At the r²SCAN+SOC level, orthorhombic YTaN₂ (Pnma, No. 62) (remark: doubtful: it includes the strain energy of another functional's geometry) shows a formation energy of -1.64 eV per atom.